Simulation summary

With MACE-MPA-0 (machine-learned potential), we obtain for orthorhombic Co1 Fe5 Mn2 (space group Imm2, No. 44) an E_form of 0.07 eV atom⁻¹.
With PET-OMat-S (machine-learned potential), we obtain for monoclinic Co8 Ni1 Ru2 (space group C2/m, No. 12) a lowest ω_opt(Γ) (< 0 if imaginary) of 131.3 cm-1.
Calculations on rhombohedral Ag1 Br6 Mn1 Sn1 Tl1 (space group R3, No. 146) with r2SCAN yield an E_form of -0.97 eV atom⁻¹.
With HSE06, we obtain for trigonal Ge2 Sb1 Sc1 Te5 (space group P3m1, No. 156) (at p = 3 GPa) a calculated energy band gap of 0.45 eV.
Calculations on tetragonal Mg1 Pd2 Zr1 (space group P4/mmm, No. 123) with HSE03 (remark: doubtful) yield a K_0 of 92 GPa.
With r2SCAN, we obtain for C16 Al2Cu (-2.25% strain along [100], no Poisson relaxation) a mean NN distance of 2.488 Å, a shortest Cu–neighbor distance in the first coordination shell of 2.406 Å and a maximum distance from Cu to its first-shell neighbors of 2.534 Å.
Calculations on TaV2S4Se2 (space group P3m1) with rev-vdW-DF2 yield a DOS within ~0.2 eV of E_F of 0.679 states/eV per atom, a spin polarization around the Fermi energy of -34.13 % and a max. atomic spin moment m_s of 0.761 Bohr magnetons.
Calculations on MnNi2Ga3 (space group P4/mmm) with r2SCAN (remark: not the ground state) yield an atomic volume of 12.6 Å3/atom.
With PET-MAD-S 1.6 (machine-learned potential), we obtain for trigonal Ag1 Pd1 S4 V2 (space group P312, No. 149) a Hill-averaged shear modulus G_H of 41.45 GPa, a modulus of elasticity (Hill average) of 109.5 GPa, an elastic modulus C11 of 161.7 GPa, an elastic modulus C12 of 49.43 GPa, an elastic modulus C13 of 51.66 GPa and an elastic modulus C33 of 336.0 GPa.
With PBEsol, we obtain for tetragonal Co3 Pt1 (space group I4/mmm, No. 139) (-3% strain applied along the [001] axis) an E_strain of 6.345 meV per atom and a tension-positive uniaxial stress of -5.735 GPa.
With r2SCAN, we obtain for rhombohedral Au1 Ga3 Zr2 (space group R-3m, No. 166) (ε_biax = +1.2% in the (11-20) plane) a calculated energy band gap of 0.00 eV.
Calculations on orthorhombic ordered PbS0.5Te0.5 (space group Fddd, No. 70) (ordered I41/amd structure) with PET-OMat-S (machine-learned potential) yield an atomic volume of 31.5 Å3/atom.
Calculations on tetragonal In5 Lu1 Rh1 (space group P4/mmm, No. 123) with MACE-MPA-0 (machine-learned potential) yield an atomic volume of 23.0 Å3/atom.
With PET-MAD-S 1.6 (machine-learned potential), we obtain for monoclinic Co1 Ni2 Pd1 Si4 (space group Pm, No. 6) (ε_biax = +1.5% in the (001) plane) an atomic volume of 12.7 Å3/atom.
With PBEsol, we obtain for Sr3CdO4 (space group Pm-3m) an atomic volume of 15.9 Å3/atom.
Calculations on rhombohedral Cd2 Mg1 Sn2 Te5 (space group R-3m, No. 166) with r2SCAN yield a mass per unit volume of 6.347 g/cm^3, a mean NN distance of 3.074 Å, an a-axis lattice constant of 4.371 Å, a unit-cell parameter c of 53.34 Å and a mean distance d_avg of the 6 nearest atoms from the Te site of 3.088 Å.